Simulation summary

According to DFT-HSE06, Ra8ZrTi7O24 in I4mm has a computed bandgap of 3.32 eV.